| formula | symmetry | functional | remark | conduction-band effective mass [m_0] |
|---|---|---|---|---|
| YLuO₂H₂ | #115 | r2SCAN meta-GGA | - | 0.79 |
| Ge₂As₂S₅ | #164 | LDA (VWN) | - | 0.27 |
| K₂Ag₂TiS₄ | #21 | DFT (PBEsol) | - | 0.76 |
| Ga5AlP4Sb2 | Pmm2 | r2SCAN meta-GGA | doubtful | 0.17 |
| AgCuIn₂SeS₃ | #1 | r2SCAN meta-GGA | - | 0.08 |
| Ca3S2Se | P-3m1 | MS-B86bl | - | 0.43 |
| MgCdHgTe₃ | #156 | PBEsol+D3 | - | 0.05 |
| ordered AuIn₀.₅Al₀.₅SSe | #1 | r2SCAN+SOC | - | 0.62 |
| Al₆Sn₅ | #167 | HSE06 hybrid DFT | - | 0.18 |
| CsAgF₂ | #166 | mTASK | - | 1.30 |
| Cs₂BaZn₂Se₄ | #12 | r2SCAN meta-GGA | - | 0.27 |
| K₂CdThTeS₃ | #6 | r2SCAN+D4 | - | 0.62 |
| ordered CuIn₀.₅Al₀.₅Se₁.₅S₀.₅ | #1 | DFT-LDA | - | 0.07 |
| ordered Cs₀.₅Rb₀.₅BrF | #107 | DFT (PBEsol) | - | 1.13 |
| GeBi₄STe₆ | #164 | rVV10 | - | 0.18 |
| CsGaC₂S₆ | #148 | r2SCAN meta-GGA | doubtful | 0.62 |